DFT results

LDA (VWN) gives orthorhombic CrNb5 in Cmmm, No. 65 (remark: doubtful: the average over energy may be far from the value at the Fermi level itself, and can even change the other way) a DOS near EF (about ±0.2 eV) of 1.268 states/eV per atom.
HSE06 gives Co4Ir2Ni3 in C2/m (remark: doubtful: the cell isn't fully relaxed) a net spin moment of 1.47 μ_B/atom.